Calculated properties

## thermal ALD of Ru on Ru(0001) from Ru(EtCp)(dmpd), then NH3, doses: 10 Pa for 2 s then 100 Pa for 10 s, with 5 s purges, dmpd: 2,4-dimethylpentadienyl
a mean-field microkinetic model on optB88-vdW//rev-vdW-DF2 (worse than guessing on published processes) results
remark: this model missed its lab check; the model has no sink for the precursor's carbon, so any that stays limits growth; self-limited growth, with solid C favoured
net growth per cycle (GPC) of Ru at 400 °C: 0.20 atoms/nm²